DFT results

monoclinic hafnium(IV) oxide (P2_1/c, monoclinic), complex formed by a tin dopant on a hafnium site and an aluminum dopant on a hafnium site (Sn_Hf–Al_Hf), charge -3, atom: O with 1 Al at 1.84 Å, 1 Hf at 2.05 Å and 1 Sn at 2.21 Å, 1.8 Å from the defect by r²SCAN => ground-state Bader charge of O -1.43 e, defect-induced change in the Bader charge on oxygen -0.14 e
amorphous SiO2 with a surface OH density of 4.1 nm⁻², surface O atom (bonded to Si, and to W of the adsorbate; 0.4 Å below the adsorbate-free surface's top heavy atom) beside the adsorbed product of the step O-H* + O-W(NtBu)2(NMe2)* → (O)2W(NtBu)2* + HNMe2 (earlier: W(NtBu)2(NMe2)2 binds at O-H and loses NMe2 as HNMe2), adsorbed at an areal density of 0.69/nm² by r²SCAN on r²SCAN+rVV10 geometries (remark: one small patch, and a learned potential made the glass; the surface is metastable, as it has a lower form; the product may have lower forms) => ground-state Bader charge of O -1.42 e, O Bader charge (core-hole state, incl. hole charge) -0.82 e
α-Al2O3 (R-3c), C on Al's site next to C on Al's site, charge +2 by r²SCAN => ⟨q_Bader⟩ over 2 O atoms at 4.4 Å from the defect centre -1.67 e, Bader partial charge q on one aluminum atom lying 4.5 Å from the defect center 2.50 e, ⟨q_Bader⟩ over 2 Al atoms at 4.6 Å from the defect centre 2.51 e